Calculated properties

According to BEEF-vdW on rev-vdW-DF2 geometries, an ordered monolayer of the carboxylic acid C11H5F17O2 (R-COOH → RCOO* + H*, R = 1H,1H,2H,2H-perfluorodecyl, H* on a surface anion) on bare α-Al2O3(1-102) (remark: not checked against measurements; a small difference, which magnifies errors) has a reaction energy per added molecule (on going from 2.05 to 2.74 per nm², negative if favourable) of -3.6 eV and a reaction energy per added molecule (on going from 2.74 to 3.08 per nm², negative if favourable) of -4.0 eV.
At the r²SCAN+rVV10 on rev-vdW-DF2 geometries level, an ordered monolayer of the thiol C11H25NS (R-SH → RS* + ½ H2, R = 11-aminoundecyl) on bare Ir(111) (remark: not checked against measurements; a thicker slab probably binds a little more strongly; a small difference, which magnifies errors) shows a reaction energy per added molecule (on going from 3.93 to 4.49 per nm², negative if favourable) of -2.7 eV and a reaction energy per added molecule (on going from 4.49 to 5.24 per nm², negative if favourable) of -1.2 eV.
According to r²SCAN+rVV10 on rev-vdW-DF2 geometries, an ordered monolayer of the carboxylic acid C12H24O2 (R-COOH → RCOO* + H*, R = undecyl, H* on a surface anion) on bare rutile TiO$_{2}$(110) (remark: not checked against measurements; sensitive to the slab's thickness; a small difference, which magnifies errors; at one density or more, not every molecule is bonded to the surface; at one density or more, protons moved, so the layer isn't quite the equation's product) has a reaction energy per added molecule (on going from 3.49 to 5.23 per nm², negative if favourable) of -1.7 eV.
According to rev-vdW-DF2, an ordered monolayer of the phosphonic acid C12H27O3P (R-PO(OH)2 → RPO3H* + ½ H2, R = dodecyl) on clean aluminum (111) surface (remark: not checked against measurements; a thicker slab binds a little more weakly; a small difference, which magnifies errors) has a reaction energy per added molecule (on going from 3.63 to 4.15 per nm², negative if favourable) of -3.1 eV and a reaction energy per added molecule (on going from 4.15 to 4.84 per nm², negative if favourable) of -3.0 eV.
According to r²SCAN+rVV10 on rev-vdW-DF2 geometries, an ordered monolayer of C6H6O (R-OH → RO* + H*, R = phenyl, H* on a surface anion) on unmodified ZrO$_{2}$($\bar{1}$11) in the monoclinic phase (remark: not checked against measurements; a small difference, which magnifies errors) has a reaction energy per added molecule (on going from 2.25 to 4.51 per nm², negative if favourable) of -1.2 eV.
At the BEEF-vdW on rev-vdW-DF2 geometries level, an ordered monolayer of the amine C10H6F17N (R-NH2 → RNH2*, R = 1H,1H,2H,2H-perfluorodecyl) on bare Au(111) (remark: not checked against measurements; without the herringbone reconstruction; a small difference, which magnifies errors) shows a reaction energy per added molecule (on going from 2.29 to 2.75 per nm², negative if favourable) of -0.7 eV and a reaction energy per added molecule (on going from 2.75 to 3.43 per nm², negative if favourable) of -1.1 eV.
At the rev-vdW-DF2 level, an ordered monolayer of the aminosilane C14H16F17NSi (O-H* + R-SiMe2(NMe2) → O-SiMe2R* + HNMe2, R = 1H,1H,2H,2H-perfluorodecyl) on Si(111), with one OH on each top Si atom (remark: not checked against measurements; a small difference, which magnifies errors) shows a reaction energy per added molecule (on going from 2.23 to 2.61 per nm², negative if favourable) of -1.1 eV and a reaction energy per added molecule (on going from 2.61 to 3.13 per nm², negative if favourable) of 0.9 eV.
At the r²SCAN+rVV10 on rev-vdW-DF2 geometries level, an ordered monolayer of the amine C18H39N (R-NH2 → RNH2*, R = octadecyl) on bare Pd(111) (remark: not checked against measurements; r2SCAN+rVV10's magnetism here may be an artefact; a small difference, which magnifies errors) shows a reaction energy per added molecule (on going from 3.81 to 4.36 per nm², negative if favourable) of -1.6 eV and a reaction energy per added molecule (on going from 4.36 to 5.09 per nm², negative if favourable) of -1.2 eV.